{"compound": "triclinic ordered Sb2Se2.25S0.75", "space_group": "P-1", "method": "r²SCAN+rVV10", "shear modulus [GPa]": 14, "Young's modulus [GPa]": 35}
{"compound": "orthorhombic Nb2Ga3", "space_group": "Fdd2", "method": "r2SCAN", "shear modulus [GPa]": 80, "Young's modulus [GPa]": 205}